decomposition of surface-bound WO2F2 to surface-bound WOF2 and oxygen adatom on W(110) by RPBE//rev-vdW-DF2 (remark: this method puts whole depositions too far uphill) -> ΔrE for separately adsorbed species -0.66 eV
In-doped wurtzite AlN with In on 25% of cation sites, confined to alternate (0001) planes, variable-cell relaxation to zero stress, Al36In12N48 supercell by HSE (remark: not checked against measurements) -> unit-cell edge length a 3.206 Å, unit-cell parameter c 5.185 Å
gas-phase dissociation Ir(Me-amd)2 → Ir(Me-amd) + Me-amd, Me-amd: N,N'-dimethylacetamidinato by ωB97M-V//ωB97X-D3(BJ) (remark: not checked against measurements) -> bond dissociation energy at 0 K 5.01 eV
gaseous TiF3(NH2)⁻, doublet, anion of: amidotrifluorotitanium by ωB97X-D3(BJ) -> distance from the Ti centre to the nearest ligand F atom 1.870 Å, longest Ti–F distance from the central atom to a ligand 1.887 Å, d(Ti–N) 1.972 Å, smallest angle between two Ti–F bonds at the same Ti atom 106 °, widest F–Ti–F angle 117 °, minimum F-Ti-N angle 107 °
NO-covered Mo/Si-terminated tetragonal MoSi2(110), cell cross-section 1.25 nm^2 by rev-vdW-DF2 (remark: at best metastable in rev-vdW-DF2) -> work function for an areal density of 0.8 adsorbates per nm² 4.69 eV, average Bader charge per adsorbate at a coverage of 0.8 nm⁻² -1.90 e, work function for an areal density of 6.4 adsorbates per nm² 5.38 eV, average Bader charge per adsorbate at a coverage of 6.4 nm⁻² -0.75 e
reaction in which peroxyacetic acid oxidizes the Si–Ge bond of Si(OSiH3)3-GeH3, a molecular model of SiGe underneath its native oxide, in water, multistep oxidation in 1 M etchant with 3 extra explicit solvent waters by PBE0-D3(BJ)/SMD//B3LYP-D4 (remark: this method missed its lab check; in ωB97M-V/SMD it lies below a neighboring minimum, so is no barrier from that side) -> ΔG at 25 °C from the separated reactants to the first transition state (Si–O bond formation with hydrogen transfer) 67.4 kJ mol⁻¹
gas-phase reaction SF4Br⁻ → SF3Br⁻ + F by ωB97M-V//ωB97X-D3(BJ) (remark: not checked against measurements) -> D(0 K) 3.87 eV
aqueous conversion of [Fe(C3H4N2)(OH)(H2O)4]²⁺ (octahedral, sextet, ligand bound by 1 ring N, protonated at ring N) to [Fe(C3H4N2)(OH)(H2O)3]²⁺ (trigonal bipyramidal, sextet, ligand bound by 1 ring N, protonated at ring N), balanced by liquid water; ligand, in any protonation state: imidazole by PBE0-D3(BJ)/SMD//B3LYP-D4 with no outer waters (remark: not checked against measurements) -> standard Gibbs free energy change at 25 °C 19.9 kJ mol⁻¹
adsorbed HBr on the Si termination of C49-TiSi2(021) (indexed with a < c < b) by rev-vdW-DF2 (remark: this method missed its lab check; some starts fell apart, so it may be short-lived) -> energy of adsorption (negative = exothermic) -0.27 eV
orthorhombic NiTaP2 [Pnma], r2SCAN-relaxed structure, b < a < c by HSE06 + Boltzmann transport with a constant relaxation time (remark: the same calculation in r2SCAN missed its lab check on Hall coefficients for a constant mean free path) -> ordinary low-field Hall coefficient RH for B ∥ a at 295 K (negative for electrons) 9.33 ×10⁻¹⁰ m³/C, ordinary Hall coefficient R0 at 295 K in a weak field parallel to b (negative for electron-like carriers) 2.88 ×10⁻¹⁰ m³/C, initial slope dρ_H/dB of the ordinary Hall resistivity at 295 K for B ∥ c (negative if electron-like) 0.169 ×10⁻¹⁰ m³/C, ordinary RH at 295 K (low-field limit, directional average, negative if electron-like) 4.13 ×10⁻¹⁰ m³/C
amorphous SiO2 surface bearing 4.1 OH groups per nm², reaction Ru(tmm)(CO)3 → Ru(tmm)(CO)2* + CO (Ru(tmm)(CO)3 = tricarbonyl(trimethylenemethane)ruthenium) at a full inhibitor layer of (dimethylamino)trimethylsilane (bound by SiMe3(NMe2) + H* → SiC3H9* + C2H7N; 2.8 per nm²), simulation cell cross-section 1.45 nm² by optB88-vdW//r²SCAN+rVV10 (remark: not checked against measurements; from a constrained structure, not a true saddle; one patch of a glass that a learned potential made; the slab has a lower form) -> ETS relative to the separated reactants 2.64 eV, ETS − EIS, with the adsorbed state as initial state (IS) 3.36 eV, shift of the transition-state energy by the inhibitor, inhibited less uninhibited surface, each at its best site 1.93 eV
reaction InBr3(C2H4)(g) → InBr3(g) + C2H4(g) by PBE0-D3(BJ)//ωB97X-D3(BJ) (remark: not checked against measurements) -> bond dissociation energy at 0 K 0.53 eV
non-crystalline Ga-Zn oxide of metal composition Ga:Zn = 1:1, O atom (bonded to 1 Ga and 2 Zn; 2.70 Å from the defect) at an O vacancy (charge 0; the missing O was bonded to 1 Ga and 2 Zn; nearest metals Ga at 1.4 Å, Zn at 1.6 Å, Zn at 2.2 Å, Ga at 3.1 Å and Ga at 3.5 Å) by HSE06 on r²SCAN geometries (remark: such values missed their lab check; a learned potential made the glass) -> ¹⁷O C_Q 4.98 MHz
gas-phase reaction Si(CH3)3(OCH3) + SiH3OH → Si(CH3)3(OSiH3) + CH3OH, second reactant: a molecular model of a lone silanol, in its smallest model; surface modeled: silica by transition-state theory with Eckart tunneling on ωB97M-V//ωB97X-D3(BJ) (remark: not checked against measurements) -> log10 of the ratio of reaction rate to collision rate at 100 °C in the high-pressure limit -20.6, log10 of the ratio of reaction rate to collision rate at 200 °C in the high-pressure limit -17.6, log10 of the ratio of reaction rate to collision rate at 300 °C in the high-pressure limit -15.6, log10 of the ratio of reaction rate to collision rate at 400 °C in the high-pressure limit -14.2
gaseous CF3CH2OH, name: 2,2,2-trifluoroethanol by binary-encounter-Bethe (BEB) theory on Hartree-Fock orbitals with an ωB97M-V threshold -> peak value of the total electron ionisation cross-section Q_ion 8.03 Å²
reaction Ni(CH3CH(CH3)NC(CH3)NC(CH3)CH3)(iPr-amd)* → Ni(iPr-amd)* + CH3CH(CH3)NC(CH3)NC(CH3)CH3* on Ni-terminated δ-Ni2Si(100) (axes b < a < c), iPr-amd: N,N'-diisopropylacetamidinate by optB88-vdW//rev-vdW-DF2 (remark: this method puts whole depositions too far uphill) -> ΔrE for separately adsorbed species -0.82 eV
amorphous TiO2 with 4.1 OH per nm², reaction C5H13O3Si* + H2O → C5H14O3Si + OH* at a full inhibitor layer of trimethoxy(propyl)silane (bound by Si(nPr)(OMe)3 + H* → SiC5H13O2* + CH4O; 2.0 per nm²), 1.46 nm² cell, gas at 10 Pa by transition-state theory on ωB97M-V//r²SCAN+rVV10 (remark: r2SCAN+rVV10 missed its lab check on layers' densities and losses; one patch of a glass that a learned potential made; the loss may only thin the layer; the reference surface relaxed to a lower form; with estimated vibrations) -> log10 of the net turnover frequency in s⁻¹ at 150 °C, neglecting competing reactions -10.1, log10 of the net turnover frequency in s⁻¹ at 250 °C, neglecting competing reactions -6.7, log10 of the net turnover frequency in s⁻¹ at 350 °C, neglecting competing reactions -4.4, log10 of the net turnover frequency in s⁻¹ at 450 °C, neglecting competing reactions -3.0
diamond cubic Si [Fd-3m], Zn on Si's site next to interstitial C, charge -1, spin 1/2, about C2v symmetry, nucleus: Zn with 1 C at 1.94 Å and 2 Si at 2.29 Å, part of the defect, 1.94 Å from the atom with the most spin by DD-PBE0 on HSE06 geometries (remark: a lower, rearranged state exists) -> zinc-67 nuclear quadrupole coupling constant (NQCC) 69.7 MHz, N↑ − N↓ in the atom's Voronoi cell 0.013 electrons
4H-SiC [P63mc], Si on C's site, 4H polytype, charge +1, nearly C3v symmetry, local vibrational mode: the only one, in a phonon gap by PBEsol at r²SCAN's lattice (remark: its lab check passed, but had no case like this; may depend on the cell's size and k-points) -> harmonic vibrational frequency 649 cm^-1
orthorhombic Nb5B6 [Cmmm], r²SCAN geometry, a < c < b setting by r²SCAN -> areal ballistic conductance for transport normal to the (111) plane 0.584 ×10¹⁵ S/m²
Σ13 (510)[001] symmetric tilt grain boundary in fluorite CoSi2 by GGA-PBEsol (remark: not checked against measurements; may include another fault beside the boundary; a lower structure may exist; may depend on the cell's size) -> grain-boundary energy, γGB 1.170 J/m^2
cubic sodium chloride (NaCl) [Fm-3m], (111) cleavage, cleavage between adjacent Na and Cl planes spaced 1.62 Å apart by r²SCAN+rVV10 on r²SCAN geometries (remark: not checked against measurements; may depend on the slab's thickness; may be of another magnetic state) -> Griffith work of fracture after relaxation in a 1×1 in-plane cell (both fracture surfaces together) 3.66 J/m^2, unrelaxed work of separation (both surfaces combined) 3.87 J/m^2
beta-LiAl [Fd-3m], r2SCAN structure by PBEsol + Boltzmann transport with a constant relaxation time (remark: the same calculation in r2SCAN missed its lab check on Hall coefficients for a constant mean free path; the mean Hall coefficient's sign depends on the scattering that is assumed) -> weak-field ordinary Hall coefficient at 295 K 19.2 ×10⁻¹⁰ m³/C
intermediate in the aqueous cleavage of the Si-O bond of SiH-O at a corner of the cage Si4O6, whose other corners bear H (a cluster model of hydrogen silsesquioxane) by F⁻, 3 further explicit waters, etchant at 1 mol/L, associative path; at this point: adduct by ωB97M-V/SMD//B3LYP-D4 -> Wiberg bond index (WBI) for the Si-O bond to the departing group 0.46, IAO net charge q(Si) of the central atom 1.64 e, IAO charge on the leaving O -1.02 e, Si-F Wiberg bond order (new bond) 0.50